DFT results

At the DFT-r2SCAN level, WSb$_{2}$O$_{6}$ in #2 shows a shear modulus of 36 GPa and a Young's modulus of 87 GPa.
At the HSE06, as a correction to r2SCAN+rVV10 level, a (11-1)-oriented K$_{2}$Hg$_{2}$NiBr$_{8}$ surface in #12 shows an ionisation energy by HSE06 of 6.38 eV and an electron affinity by HSE06 at the most stable face of 3.64 eV.
According to DFT-HSE06, K2Mg3SiP4 in C222 has a formation energy of -0.6 eV per atom.
According to r2SCAN+rVV10, zinc phosphorus trisulfide in #148 has a formation energy of -0.5 eV per atom.